We ran r2SCAN with HSE06 band edges on interstitial H in Bi12SiO20 [I23] (in the growth that favours it most) and found that its defect formation energy with E_F halfway between the VBM and CBM is 0.33 eV.

When a Mo_Bi center in Bi₁₄Mo₅O₃₆ [No. 5] (4c site at fractional coordinates (0.24, 0.0, 0.81), growth optimized for forming this defect) is calculated with r2SCAN with HSE06 band edges (remark: further charges may be stable), the defect formation energy with E_F halfway between the VBM and CBM is 0.04 eV.

We ran r2SCAN+rVV10 with HSE06 band edges on As vacancy in Ca3In2As4 [Pnnm] (site 4g at 0.26 0.57 0, in the growth that favours it most) and found that its defect formation energy with E_F halfway between the VBM and CBM is 1.41 eV.

When a F_O center in lanthanum(III) selenite [No. 62] (4c site at fractional coordinates (0.16, 0.25, 0.07), growth optimized for forming this defect) is calculated with r2SCAN with HSE06 band edges, the defect formation energy with E_F halfway between the VBM and CBM is 1.09 eV.

We ran r2SCAN with HSE06 band edges on a Dy_La center in tetragonal lanthanum orthovanadate (at the chemical potential limit most favorable to the defect) and found that its defect formation energy with E_F halfway between the VBM and CBM is 0.38 eV.

When a Hᵢ center in cubic pyrochlore yttrium digermanate (at the chemical potential limit most favorable to the defect) is calculated with r2SCAN with HSE06 band edges, the defect formation energy with E_F halfway between the VBM and CBM is 0.99 eV.

When a S_P center in MgCuP [No. 62] (at the chemical potential limit most favorable to the defect) is calculated with r2SCAN with HSE06 band edges (remark: further charges may be stable), the defect formation energy with E_F halfway between the VBM and CBM is 1.48 eV.

When Tb on Mg's site in rock-salt MgSe [Fm-3m] (in the growth that favours it most) is calculated with r2SCAN with HSE06 band edges (remark: further charges may be stable), the defect formation energy with E_F halfway between the VBM and CBM is -0.67 eV.

When an Al_Zn center in MgZn₂Te₃ [No. 9] (Wyckoff position 4a at (0.0, 0.42, -0.0), chemical potentials most favourable to the defect) is calculated with r2SCAN+rVV10 with HSE06 band edges, the defect formation energy with E_F halfway between the VBM and CBM is 0.20 eV.

We ran r2SCAN with HSE06 band edges on a S_As center in TaRuAs [No. 216] (at the chemical potential limit most favorable to the defect) and found that its defect formation energy with E_F halfway between the VBM and CBM is 1.73 eV.

We ran r2SCAN with HSE06 band edges on a C_P center in ZnSnP₁₄ [No. 62] (Wyckoff 8d, x = 0.02, y = 0.58, z = 0.85, optimal growth conditions for forming this defect) and found that its defect formation energy with E_F halfway between the VBM and CBM is 1.86 eV.

When interstitial Be in wurtzite BeSe [P63mc] (in the growth that favours it most) is calculated with r2SCAN with HSE06 band edges, the defect formation energy with E_F halfway between the VBM and CBM is 4.04 eV.

We ran r2SCAN with HSE06 band edges on a Mg_Al center in ZnAlAsS [No. 160] (at the chemical potential limit most favorable to the defect) and found that its defect formation energy with E_F halfway between the VBM and CBM is 1.09 eV.

We ran r2SCAN with HSE06 band edges on interstitial N in LiBeN [P21/c] (in the growth that favours it most) and found that its defect formation energy with E_F halfway between the VBM and CBM is 3.69 eV.

We ran r2SCAN with HSE06 band edges on Mg on Y's site in Sr6YAl(BO3)6 [R-3] (in the growth that favours it most) (remark: further charges may be stable) and found that its defect formation energy with E_F halfway between the VBM and CBM is -0.98 eV.

We ran r2SCAN with HSE06 band edges on a P_Si center in BaGa₂Si₂O₈ [No. 15] (8f site at (0.08, 0.36, 0.52), most favorable growth conditions for the defect) and found that its defect formation energy with E_F halfway between the VBM and CBM is -0.57 eV.

We ran r2SCAN with HSE06 band edges on a Se_P center in cadmium diphosphide [No. 98] (at the chemical potential limit most favorable to the defect) and found that its defect formation energy with E_F halfway between the VBM and CBM is 1.25 eV.

We ran r2SCAN+rVV10 with HSE06 band edges on a Ba_Cs center in CsYCdSe₃ [No. 63] (at the chemical potential limit most favorable to the defect) (remark: further charges may be stable) and found that its defect formation energy with E_F halfway between the VBM and CBM is 0.80 eV.

We ran r2SCAN with HSE06 band edges on interstitial H in Ca2MgWO6 [P21/c] (in the growth that favours it most) (remark: further charges may be stable) and found that its defect formation energy with E_F halfway between the VBM and CBM is 0.42 eV.

When a Zr_La center in lanthanum orthoantimonate [No. 14] (at the chemical potential limit most favorable to the defect) is calculated with r2SCAN with HSE06 band edges (remark: further charges may be stable), the defect formation energy with E_F halfway between the VBM and CBM is 0.76 eV.

When Sm on Au's site in Sm3Au3Bi4 [I-43d] (in the growth that favours it most) is calculated with r2SCAN+rVV10 with HSE06 band edges, the defect formation energy with E_F halfway between the VBM and CBM is 4.41 eV.

We ran r2SCAN with HSE06 band edges on Sb on Y's site in cubic Y2O3 [Ia-3] (site 8a at 0 0 0, in the growth that favours it most) and found that its defect formation energy with E_F halfway between the VBM and CBM is 0.80 eV.

We ran r2SCAN with HSE06 band edges on a Cl_O center in Mg₂OSe [No. 59] (at the chemical potential limit most favorable to the defect) and found that its defect formation energy with E_F halfway between the VBM and CBM is 1.12 eV.

When an O_P center in Cd₂Ge₂As₃P [No. 5] (at the chemical potential limit most favorable to the defect) is calculated with r2SCAN+rVV10 with HSE06 band edges, the defect formation energy with E_F halfway between the VBM and CBM is 1.88 eV.